Calculated properties

ωB97M-V//PBE0-D3(BJ) predicts that the gas-phase reaction Bi(OEt)3 → Bi(OH)(OEt)2 + C2H4 (remark: not checked against measurements) has a Δ‡H at 298 K (one step) of 252.8 kJ/mol, a Δ‡G (one step, 298 K, 1 bar) of 251 kJ/mol, a Δ‡G (one step, 500 K, 1 bar) of 250 kJ/mol and a Δ‡G (one step, 700 K, 1 bar) of 249 kJ/mol.